Computed values

Task: estimate the PBEsol, from the optical spectrum result for CdMgAs (F-43m) (wavelength: 800, thickness: 10).
Answer: intraband plasma frequency 5.85 eV

Q: What does r2SCAN+rVV10, averaged at 300 K give for NbGaSr<sub>2</sub>O<sub>6</sub> (R-3)?
A: The ⟨m<sub>h</sub>*⟩ is 2.07 mₑ.

Task: estimate the r2SCAN+rVV10 result for Cs₄TaP₃ (Immm).
Answer: formation energy from the elements -0.49 eV atom⁻¹

Q: What does r2SCAN+rVV10 give for NbTl<sub>3</sub>Te<sub>4</sub> (I-43m)?
A: The formation energy from the elements is -0.38 eV atom⁻¹.

Task: estimate the r²SCAN result for Li<sub>4</sub>Ca<sub>3</sub>C<sub>5</sub>O<sub>15</sub> (R32).
Answer: formation energy from the elements -2.20 eV atom⁻¹

Q: What does r²SCAN give for LaAuSiH (P3m1)?
A: The ρ(300 K) for 8 nm × 8 nm wire from r2SCAN is 37.2 μΩ cm.

Task: estimate the rev-vdW-DF2 result for GeIBr (Pmmn).
Answer: net spin moment 0.00 μB/atom

Task: estimate the time-dependent LDA result for NpBa<sub>2</sub>S<sub>6</sub> (I-4m2).
Answer: energy of the dominant peak in the electron energy-loss spectrum from time-dependent DFT 23.0 eV